First-principles data

crystal  symmetry  system  method  result
LaYTa2O8  C2  ε_biax = +1.5% in the (001) plane  PBE  strain energy per atom 2.850 meV/atom; mean biaxial stress (tension positive) 2.115 GPa
ZrO2 (zirconium dioxide)  P42/nmc  -2.4% equibiaxial strain in (001), other strain components zero  MACE-MPA-0 (machine-learned potential)  strain energy per atom 23.73 meV/atom; mean biaxial stress (tension positive) -14.26 GPa
LiNO3 (lithium nitrate)  R-3c  [11-20] axis strained uniaxially by +1%  PBEsol  strain energy per atom 0.118 meV/atom; tension-positive uniaxial stress 0.881 GPa
LiAg3Ir2O6  C2/m  -3% strain along [010], no Poisson relaxation  MACE-MPA-0 (machine-learned potential)  strain energy per atom 4.503 meV/atom; tension-positive uniaxial stress -3.705 GPa
μ-Ta6Co7  -  under +4.5% shear between [11-20] and [1-100]  EAM (force field)  strain energy per atom 5.197 meV/atom; shear stress 2.656 GPa
Pb4SSeTe2  Pmm2  +1.6% equibiaxial strain in (010), other strain components zero  PBEsol  strain energy per atom 6.128 meV/atom; mean biaxial stress (tension positive) 1.911 GPa
Cu2MnSn  Cmcm  ε_biax = -2.25% in the (100) plane  PET-OMat-S (machine-learned potential)  strain energy per atom 7.107 meV/atom; mean biaxial stress (tension positive) -3.388 GPa
Fe8PtNi3  P-3m1  +1.5% strain along [0001], no Poisson relaxation  EAM (force field)  strain energy per atom 2.097 meV/atom; tension-positive uniaxial stress 3.735 GPa
Hf2TiSe4Te2  P3m1  ε_biax = +1.6% in the (0001) plane  PBE+D3(BJ)  strain energy per atom 3.817 meV/atom; mean biaxial stress (tension positive) 1.610 GPa
SnO2 (stannic oxide)  I4/m  [001] axis strained uniaxially by +1.6%  vdW-DF-cx  strain energy per atom 2.641 meV/atom; tension-positive uniaxial stress 3.374 GPa
ScInO3  P63/mmc  ε_biax = +3% in the (10-10) plane  CHGNet 0.3.0 (machine-learned potential)  strain energy per atom 11.81 meV/atom; mean biaxial stress (tension positive) 4.702 GPa
W4MoCAs4  P3m1  ε_biax = -0.75% in the (11-20) plane  PET-MAD-S 1.6 (machine-learned potential)  strain energy per atom 2.187 meV/atom; mean biaxial stress (tension positive) -3.026 GPa